{"compound": "PH3 adsorbed on Ru(0001)", "method": "detailed balance with unit sticking on rev-vdW-DF2", "remark": "this method missed its lab check on binding energies; some starts fell apart, so it may be short-lived", "log10 of the desorption rate constant in s⁻¹ (200 °C)": -1.2, "log10 of the desorption rate constant in s⁻¹ (300 °C)": 1.6, "log10 of the desorption rate constant in s⁻¹ (400 °C)": 3.6}
{"compound": "Co/Si-terminated CoSi2(110) with adsorbed CH3OH", "method": "detailed balance with unit sticking on r2SCAN+rVV10//rev-vdW-DF2", "remark": "the same calculation in rev-vdW-DF2 missed its lab check on binding energies", "log10 of the desorption rate constant in s⁻¹ (200 °C)": 8.5, "log10 of the desorption rate constant in s⁻¹ (300 °C)": 9.8, "log10 of the desorption rate constant in s⁻¹ (400 °C)": 10.6}
{"compound": "cyclopentadiene molecule adsorbed on the (111) face of rhodium", "method": "detailed balance with unit sticking on optB88-vdW//rev-vdW-DF2", "remark": "the same calculation in rev-vdW-DF2 missed its lab check on binding energies", "log10 of the desorption rate constant in s⁻¹ (200 °C)": -4.9, "log10 of the desorption rate constant in s⁻¹ (300 °C)": -1.0, "log10 of the desorption rate constant in s⁻¹ (400 °C)": 1.8}
{"compound": "SiCl3F(ads) on Si-terminated TiSi2(111), C54 phase", "method": "detailed balance with unit sticking on optB88-vdW//rev-vdW-DF2", "remark": "the same calculation in rev-vdW-DF2 missed its lab check on binding energies", "log10 of the desorption rate constant in s⁻¹ (200 °C)": 11.6, "log10 of the desorption rate constant in s⁻¹ (300 °C)": 12.3, "log10 of the desorption rate constant in s⁻¹ (400 °C)": 12.8}